GaAl6P4As3 (space group R3m, No. 160), (11-20) biaxial strain, ε = +2%
functional: DFT-PBEsol
strain component in the direction normal to (11-20): -1.152 %

LiNbO2 (space group P63/mmc), +0.8% biaxial strain in the (11-20) plane
functional: DFT-r2SCAN
strain component in the direction normal to (11-20): -0.294 %

wurtzite beryllium sulfide (space group P6_3mc, No. 186), (11-20) biaxial strain, ε = -0.75%
functional: DFT-r2SCAN
strain component in the direction normal to (11-20): 0.370 %

Ta2AlC MAX phase, (11-20) biaxial strain, ε = -1%
functional: DFT-r2SCAN
strain component in the direction normal to (11-20): 0.736 %

delafossite YCuO2 (space group R-3m), -2% biaxial strain in the (11-20) plane
functional: DFT-r2SCAN
strain component in the direction normal to (11-20): 1.796 %

mercury telluride (HgTe) (space group P3_221, No. 154), (11-20) biaxial strain, ε = -1%
functional: DFT-HSE06
strain component in the direction normal to (11-20): 0.346 %

WC-type ruthenium monoboride, (11-20) biaxial strain, ε = +3.6%
functional: DFT-r2SCAN
strain component in the direction normal to (11-20): -1.925 %

SrMg2H6 (space group P-31m), -0.75% biaxial strain in the (11-20) plane
functional: DFT-HSE06
strain component in the direction normal to (11-20): 0.553 %

HfTaGaC (space group P-3m1, No. 164), (11-20) biaxial strain, ε = -0.5%
functional: DFT-r2SCAN
strain component in the direction normal to (11-20): 0.311 %

CoNiCuAl3 (space group P3m1), +0.8% biaxial strain in the (11-20) plane
functional: DFT-r2SCAN
strain component in the direction normal to (11-20): -0.497 %

CsPbTlCl6 (space group P312, No. 149), (11-20) biaxial strain, ε = -1%
functional: DFT-r2SCAN
strain component in the direction normal to (11-20): 1.257 %

CsRbLiRhBr6 (space group P3m1, No. 156), (11-20) biaxial strain, ε = +3%
functional: DFT-r2SCAN
strain component in the direction normal to (11-20): -0.958 %

Ga4In2PSb5 (space group P3m1, No. 156), (11-20) biaxial strain, ε = +2.4%
functional: DFT-r2SCAN
strain component in the direction normal to (11-20): -1.363 %

MgLaNi2P2 (space group P-3m1, No. 164), (11-20) biaxial strain, ε = -1%
functional: DFT-r2SCAN
strain component in the direction normal to (11-20): 0.710 %

La3YS6 (space group P3m1, No. 156), (11-20) biaxial strain, ε = -1%
functional: DFT-r2SCAN
strain component in the direction normal to (11-20): 1.201 %

2H-zinc selenide, (11-20) biaxial strain, ε = -1%
functional: DFT-r2SCAN
strain component in the direction normal to (11-20): 0.824 %

MgCd4S5 (space group R3m, No. 160), (11-20) biaxial strain, ε = -1.2%
functional: DFT-HSE06
strain component in the direction normal to (11-20): 1.169 %

Al3PAsSb (space group P3m1), +0.8% biaxial strain in the (11-20) plane
functional: DFT-r2SCAN
strain component in the direction normal to (11-20): -0.450 %

hexagonal WC (space group P-6m2), +1.5% biaxial strain in the (11-20) plane
functional: DFT-r2SCAN
strain component in the direction normal to (11-20): -0.782 %

Hg2SeTe (space group R3m, No. 160), (11-20) biaxial strain, ε = +3%
functional: DFT-r2SCAN
strain component in the direction normal to (11-20): -2.747 %

MgZn3Se3Te (space group P3m1, No. 156), (11-20) biaxial strain, ε = +0.5%
functional: DFT-HSE06
strain component in the direction normal to (11-20): -0.407 %

InAlSb2 (space group P3m1, No. 156), (11-20) biaxial strain, ε = +4.5%
functional: DFT-r2SCAN
strain component in the direction normal to (11-20): -2.330 %

Hg3ZnSe4 (space group R3m), -1% biaxial strain in the (11-20) plane
functional: DFT-r2SCAN
strain component in the direction normal to (11-20): 1.069 %

corundum-type In2O3 (space group R-3c), -1.5% biaxial strain in the (11-20) plane
functional: DFT-r2SCAN
strain component in the direction normal to (11-20): 1.381 %

wurtzite GaP (space group P63mc), +1% biaxial strain in the (11-20) plane
functional: DFT-r2SCAN
strain component in the direction normal to (11-20): -0.483 %

indium(I) selenide (In2Se) (space group P-3m1, No. 164), (11-20) biaxial strain, ε = -0.5%
functional: DFT-r2SCAN
strain component in the direction normal to (11-20): 0.329 %

indium sulfide (In2S3) (space group R-3c, No. 167), (11-20) biaxial strain, ε = -1%
functional: DFT-HSE06
strain component in the direction normal to (11-20): 1.004 %

La2CoSn (space group R3m, No. 160), (11-20) biaxial strain, ε = -1.6%
functional: DFT-r2SCAN
strain component in the direction normal to (11-20): 1.450 %

hexagonal diamond Si (space group P63/mmc), -1% biaxial strain in the (11-20) plane
functional: DFT-HSE06
strain component in the direction normal to (11-20): 0.486 %

wurtzite gallium arsenide, (11-20) biaxial strain, ε = -3%
functional: DFT-HSE06
strain component in the direction normal to (11-20): 1.896 %

Ni2AgCuIn2 (space group P3m1, No. 156), (11-20) biaxial strain, ε = -2%
functional: DFT-r2SCAN
strain component in the direction normal to (11-20): 2.016 %

Ge2Sn4Se5Te (space group P3m1, No. 156), (11-20) biaxial strain, ε = -0.5%
functional: DFT-r2SCAN
strain component in the direction normal to (11-20): 0.272 %